Calculated properties

We ran r2SCAN+rVV10 on a (101) slab of Co<sub>4</sub>Mo<sub>3</sub>MgGe<sub>4</sub> (No. 121) (spin-restricted) and found that its E<sub>surf</sub> is 2.6 J/m^2.

We ran r2SCAN+rVV10 on a (100) slab of double perovskite EuNaCs<sub>2</sub>F<sub>6</sub> and found that its E<sub>surf</sub> is 0.5 J/m^2.

We ran DFT (r2SCAN) on the (0001) surface of akimotoite (MgSiO3) (R-3) and found that its E<sub>surf</sub> is 1.2 J/m^2.

We ran DFT (r2SCAN) on a (10-10) slab of K<sub>6</sub>RbCs<sub>2</sub>P<sub>3</sub> (No. 164) and found that its E<sub>surf</sub> is 0.2 J/m^2.

We ran DFT (r2SCAN) on a (100) slab of monoclinic CuF<sub>2</sub> and found that its E<sub>surf</sub> is 0.3 J/m^2.

When a (100) slab of antiperovskite CuMn<sub>3</sub>N (No. 221) is calculated with DFT (r2SCAN), the E<sub>surf</sub> is 1.6 J/m^2.

We ran r2SCAN+rVV10 on a (100) slab of As<sub>2</sub>Se<sub>2</sub>S (No. 12) and found that its E<sub>surf</sub> is 0.2 J/m^2.

When the (101) surface of Be4SiC3 (I-4m2) is calculated with DFT (r2SCAN) (remark: may be polar), the E<sub>surf</sub> is 2.5 J/m^2.

We ran r2SCAN+U on a (01-11) slab of TiGaIn<sub>3</sub>Fe<sub>6</sub>MnO<sub>18</sub> (No. 143) and found that its E<sub>surf</sub> is 1.4 J/m^2.

We ran DFT (r2SCAN) on a (100) slab of TaMn<sub>2</sub>Ba<sub>4</sub>SbO<sub>11</sub>F (No. 36) and found that its E<sub>surf</sub> is 1.0 J/m^2.

When a (11-21) slab of Bi<sub>2</sub>CaO<sub>6</sub> (No. 162) is calculated with DFT (r2SCAN), the E<sub>surf</sub> is 0.8 J/m^2.

When a (013) slab of V<sub>2</sub>SiO<sub>4</sub> (No. 74) is calculated with r2SCAN+U (remark: may be polar), the E<sub>surf</sub> is 1.5 J/m^2.

When the (110) surface of Pb9TiO11 (P4) is calculated with r2SCAN+rVV10, the E<sub>surf</sub> is 0.7 J/m^2.

We ran DFT (r2SCAN) on a (001) slab of BeOsSi (No. 62) and found that its E<sub>surf</sub> is 2.3 J/m^2.

We ran DFT (r2SCAN) on a (110) slab of Al<sub>2</sub>Co (No. 225) (spin-restricted) and found that its E<sub>surf</sub> is 1.7 J/m^2.

When the (210) surface of AcNiSb (F-43m) (no spin) is calculated with DFT (r2SCAN) (remark: perhaps lowered by a distortion), the E<sub>surf</sub> is 0.8 J/m^2.